{"compound": "the reaction SiH3Cl* → SiH2Cl* + H* on Ni/Si-terminated NiSi(111) precovered with 1.9 (EtCp) per nm²", "system": "1.54 nm² cell", "method": "r²SCAN+rVV10//rev-vdW-DF2", "remark": "the same calculation in rev-vdW-DF2 missed its lab check on clean surfaces' barriers; no saddle, as the path falls straight to the products", "highest energy on the proposed pathway, referenced to products adsorbed on separate slabs [eV]": 1.34, "Ea,app along the proposed path (gas-phase reactant as reference) [eV]": -0.51}
{"compound": "O3(ads) → O2(ads) + O(ads) on Ir(211) with 1.6 nm⁻² of preadsorbed hexafluoroacetylacetonate", "system": "1.82 nm² cell, hfac: hexafluoroacetylacetonate", "method": "optB88-vdW//rev-vdW-DF2", "remark": "the same calculation in rev-vdW-DF2 missed its lab check on clean surfaces' barriers; a stray imaginary mode, so a lower structure may lie near; no saddle was found on the path", "highest energy on the proposed pathway, referenced to products adsorbed on separate slabs [eV]": 2.83, "Ea,app along the proposed path (gas-phase reactant as reference) [eV]": -3.62}
{"compound": "H2O2* → 2 OH* step on Mo(110) bearing an adlayer of 2.9 (CH3)3CN/nm²", "system": "in-plane cell area 1.75 nm²", "method": "optB88-vdW//rev-vdW-DF2", "remark": "the same calculation in rev-vdW-DF2 missed its lab check on clean surfaces' barriers; no saddle, as the path falls straight to the products; a reactant or product has no intact minimum", "highest energy on the proposed pathway, referenced to products adsorbed on separate slabs [eV]": 5.42, "Ea,app along the proposed path (gas-phase reactant as reference) [eV]": -0.78}
{"compound": "O2* dissociation to 2 O* on Rh(211) pre-covered with 7.5 O atoms/nm²", "system": "in-plane cell area 1.07 nm²", "method": "rev-vdW-DF2", "remark": "this method missed its lab check on clean surfaces' barriers; the layer rearranges into a higher form than its reference, and a lower one may exist; no saddle, as the path falls straight to the products", "highest energy on the proposed pathway, referenced to products adsorbed on separate slabs [eV]": 1.39}
{"compound": "bond scission in Si3H8* to give SiH3SiH2* and SiH3* on Si-terminated Mo3Si(110) with a pre-existing I adlayer of 5.9 atoms per nm²", "system": "in-plane cell area 1.35 nm²", "method": "r²SCAN+rVV10//rev-vdW-DF2", "remark": "the same calculation in rev-vdW-DF2 missed its lab check on clean surfaces' barriers; an adsorbed state may be short-lived; the layer rearranges into a higher form than its reference, and a lower one may exist; no saddle, and the path may rise further", "highest energy on the proposed pathway, referenced to products adsorbed on separate slabs [eV]": 1.23}
{"compound": "SiH2Cl2* → SiHCl2* + H* on F-precovered, Si-terminated NbSi2(10-12) (16.3 F/nm²)", "system": "in-plane cell area 1.53 nm²", "method": "rev-vdW-DF2", "remark": "this method missed its lab check on clean surfaces' barriers; the surface itself rearranges; the layer rearranges into a higher form than its reference, and a lower one may exist; an adsorbed state may be short-lived; the layer has a lower arrangement that the search missed; counts from the reactant's rearranged layer; may include a further rebuilding of the surface; no saddle, and the path may rise further", "highest energy on the proposed pathway, referenced to products adsorbed on separate slabs [eV]": 0.13}
{"compound": "W–Cl bond cleavage (WCl* → W* + Cl*) on the O-covered (14.5 atoms/nm²) Si termination of tetragonal WSi2(112)", "system": "in-plane cell area 1.24 nm²", "method": "RPBE//rev-vdW-DF2", "remark": "the surface itself rearranges; the layer rearranges into a higher form than its reference, and a lower one may exist; an adsorbed state may be short-lived; the layer has a lower arrangement that the search missed; the barrier may be too high, as the path starts above the reactants' lowest state; may include a further rebuilding of the surface; no saddle, and the path may rise further", "highest energy on the proposed pathway, referenced to products adsorbed on separate slabs [eV]": 2.06}